DFT results

Task: estimate the MS-B86bl result for orthorhombic CrIr2Rh [Ama2, orthorhombic].
Answer: net magnetic moment μ 0.22 Bohr magnetons per atom

Q: What does HISS give for Nb_Ta (11-fold site) in orthorhombic TaRuB [Pmma, orthorhombic] (1 out of 12) (remark: doubtful: the cells may differ in a second way, such as a distortion that only some of them made, so their differences needn't come from the stated change)?
A: The DOS near EF (about ±0.4 eV) is 0.223 states/eV per atom.

Q: What does MS-B86bl give for Cr2PdTe6 [P-31m]?
A: The theoretical band gap is 0.00 eV.

Task: estimate the SevenNet-l3i5 (machine-learned potential) result for V_Sc[0] (site 3 of 3) in monoclinic Sc5AsTe5 [C2/m, monoclinic] (33 atoms per supercell, pure elements as reference).
Answer: E_f 1.85 eV

Task: estimate the GGA-PBEsol result for monoclinic Ca3Al2Si2 [C2/m, monoclinic].
Answer: DOS near EF (about ±0.4 eV) 0.352 states/eV per atom

Task: estimate the HSE result for Zr_Hf (12-fold site) in trigonal Hf6VAs2 [P31m, trigonal] (1 out of 18).
Answer: DOS near EF (about ±0.4 eV) 0.564 states/eV per atom

Task: estimate the GGA-PBEsol result for hexagonal U3RuRh2Sn3 [P-6, hexagonal].
Answer: DOS near EF (about ±0.4 eV) 1.868 states/eV per atom, DOS spin polarization near EF 75.16 %, largest local spin magnetic moment μ_spin 1.726 μ_B and ΔE_mix vs. P31m URuSn and P31m URhSn -9.989 meV atom⁻¹

Task: estimate the optB86b-vdW result for the monoclinic SnTe5(100) surface [P2/m, monoclinic] (16.4 Å slab) (remark: doubtful: it includes the strain energy of another functional's geometry).
Answer: specific surface energy 0.43 J/m2

Task: estimate the LAK result for Bi_Zn in trigonal Mg2ZnO3 [P-3m1, trigonal] (1 out of 4).
Answer: theoretical widest DOS gap near the Fermi level EF 2.980 eV and theoretical HOMO-LUMO energy gap ΔEHL 0.000 eV

Task: estimate the PBEsol+SOC result for the tetragonal MgInAl(100) surface [P4/nmm, tetragonal] (10.8 Å slab).
Answer: work function 3.92 eV

Task: estimate the r²SCAN result for V_Zn[0] (next to 1 Pt and 2 Zn) in monoclinic La3Pt2Zn4 [C2/m, monoclinic] (27 atoms per supercell, pure elements as reference).
Answer: E_f 1.07 eV

Q: What does r²SCAN-L give for the (110) surface of LiPdH [P4/mmm] (21.4 Å film)?
A: The DOS near EF (about ±0.2 eV) is 0.137 states/eV per atom.